Computed values

Crystal & Space group & Case & Method & Remark & Result \\
\hline
titanium trialuminide (Al3Ti) & I4/mmm & tetragonal D0_22, Ti excess of 0.2 at.% & r2SCAN + transition-state theory with r2SCAN vibrations & this method missed its lab check on diffusion in compounds; uses lower magnetic states in which it wasn't relaxed & Arrhenius activation energy of the basal-plane mass-transport diffusion coefficient of Ti (not the tracer coefficient) at 300 °C 3.19 eV; log10 of the mass-transport (not tracer) diffusion coefficient of Ti in cm²/s at 100 °C in the basal plane -46.3; log10 of the mass-transport (not tracer) diffusion coefficient of Ti in cm²/s at 300 °C in the basal plane -31.3; log10 of the mass-transport (not tracer) diffusion coefficient of Ti in cm²/s at 400 °C in the basal plane -27.1; frequency factor D_0 for net titanium transport perpendicular to the c axis (not tracer diffusion) 0.0006 cm²/s; activation volume for net-transport (non-tracer) diffusion of Ti in the basal plane 1.01 atomic volumes \\
titanium disilicide (TiSi2) & Fddd & off-stoichiometric, +0.2 at.% Ti, cell setting with c > b > a & RPBE + transition-state theory with r2SCAN vibrations & the same calculation in r2SCAN missed its lab check on diffusion in compounds; leaves out a mechanism that could be faster; a lower path may exist & activation energy for net-transport (not tracer) diffusion of Ti along the b axis at 300 °C 3.24 eV; log10 of the mass-transport (non-tracer) diffusion coefficient of Ti along the b axis in cm²/s at 100 °C -44.8; log10 of the mass-transport (non-tracer) diffusion coefficient of Ti along the b axis in cm²/s at 300 °C -29.6; log10 of the mass-transport (non-tracer) diffusion coefficient of Ti along the b axis in cm²/s at 400 °C -25.3 \\
titanium monosilicide (TiSi) & Pnma & Si excess of 0.2 at.% & PBEsol + transition-state theory with r2SCAN vibrations & the same calculation in r2SCAN missed its lab check on diffusion in compounds; leaves out a mechanism that could be faster; a lower path may exist & -d ln D/d(1/k_BT) at 300 °C, D being the net-transport (not tracer) diffusivity of Ti along a 3.88 eV; log₁₀ of the a-axis Ti diffusivity for net mass transport (not the tracer diffusivity) in cm²/s at 100 °C -56.0; log₁₀ of the a-axis Ti diffusivity for net mass transport (not the tracer diffusivity) in cm²/s at 300 °C -37.8; log₁₀ of the a-axis Ti diffusivity for net mass transport (not the tracer diffusivity) in cm²/s at 400 °C -32.7 \\
Al2Ti & Cmmm & 0.2 at.% excess Ti, with the a axis shorter than b & r2SCAN + transition-state theory with r2SCAN vibrations & this method missed its lab check on diffusion in compounds; uses lower magnetic states in which it wasn't relaxed; a lower path may exist & activation energy for net-transport (not tracer) diffusion of Ti along the b axis at 300 °C 3.27 eV; log10 of the mass-transport (non-tracer) diffusion coefficient of Ti along the b axis in cm²/s at 100 °C -47.6; log10 of the mass-transport (non-tracer) diffusion coefficient of Ti along the b axis in cm²/s at 300 °C -32.2; log10 of the mass-transport (non-tracer) diffusion coefficient of Ti along the b axis in cm²/s at 400 °C -27.9; pre-exponential D_0 for net mass transport of Ti along [010], non-tracer 0.0003 cm²/s; b-axis diffusion activation volume of Ti for net transport, not tracer diffusion 0.86 atomic volumes \\
pentatitanium trisilicide (Ti5Si3) & P6_3/mcm & no deviation from stoichiometry & RPBE + transition-state theory with r2SCAN vibrations & the same calculation in r2SCAN missed its lab check on diffusion in compounds; a lower path may exist & activation energy for net-transport (non-tracer) diffusion of Ti along the c axis at 300 °C 3.29 eV; log10 of the mass-transport (non-tracer) diffusion coefficient of Ti along the c axis in cm²/s at 100 °C -44.5; log10 of the mass-transport (non-tracer) diffusion coefficient of Ti along the c axis in cm²/s at 300 °C -29.1; log10 of the mass-transport (non-tracer) diffusion coefficient of Ti along the c axis in cm²/s at 400 °C -24.8 \\